First-principles data

1. chalcopyrite ZnGeP2, -1.5% biaxial strain in the (110) plane: HSE06 lattice strain perpendicular to the (110) planes 0.828 %
2. Ni3Co (P63/mmc), +2.4% biaxial strain in the (0001) plane: MS-B86bl (remark: doubtful: the cells may be in different spin or electronic states, so their differences needn't come from the stated change) net magnetic moment μ 1.01 μB per atom; vs measured: unstrained Co0.25Ni0.75 (alloy, fcc, Fm-3m): saturation moment per atom = 0.876 μB (298 K)
3. MgSnBi2 (I-42d), at 1.5 GPa: LDA theoretical band-gap energy 0.00 eV
4. Ba2Au6Tl5Pb (Pm): HSE06 theoretical band-gap energy 0.00 eV
5. CoNi3Au3In3 (P3m1): SevenNet-l3i5 (machine-learned potential) bulk modulus K 106 GPa
6. CuSO4 (I-4): G0W0+BSE EB of the lowest-lying direct exciton 4.333 eV, spectral position of the lowest-energy bright exciton 5.189 eV
7. Mg3TiRh4 (P4/mmm), +1.2% uniaxial strain along [001]: r2SCAN-L V/N 14.8 Å³ per atom
8. MgSc2Rh (P4/mmm): HSE06 (remark: without LO-TO splitting) ω_max(Γ) 251 1/cm
9. BaCdBiH (P4/nmm): SevenNet-l3i5 (machine-learned potential) V/N 26.6 Å³ per atom
10. Ag3P11 (Cm): r²SCAN strong-absorption onset (α = 10 μm⁻¹) 1.987 eV, reflectance (589 nm) 37.81 %, index of refraction at 589 nm 4.099, 589 nm extinction coefficient 0.603, index of refraction at 193 nm 1.851, 193 nm extinction coefficient 2.167
11. BaYLiSSe2 (Cmcm): r²SCAN crystallographic density Dx 4.609 g/cm3, nearest-neighbor distance averaged over all atoms 2.643 Å, length of lattice vector a 4.217 Å, lattice parameter b 13.89 Å, c 10.41 Å, average Y-site bond length (6 nearest neighbors) 2.836 Å
12. Co3Pd (P63/mmc), spins ferromagnetic: v2-sregTM density of states within about 0.2 eV of the Fermi energy 0.591 states/eV per atom, spin polarisation in the vicinity of the Fermi level -53.40 %, largest on-site spin moment 1.876 Bohr magnetons
13. CaInVF6 (P312), +2% uniaxial strain along [0001], other dimensions held: HSE06 nearest-neighbor distance averaged over all atoms 2.090 Å, minimum first-shell distance around V 1.955 Å, distance from V to its farthest first-shell neighbor 1.955 Å
14. ScHfCoZn (P4mm), spins alternating (001) planes: r²SCAN density of states within about 0.4 eV of the Fermi energy 0.541 states/eV per atom
15. Na2AuCoO4 (Pm), +1% biaxial strain in the (100) plane: GGA-PBEsol net magnetic moment μ 0.00 μB per atom
16. NaSbO3 (Cmcm), +1% uniaxial strain along [010]: r²SCAN me* 0.45 m0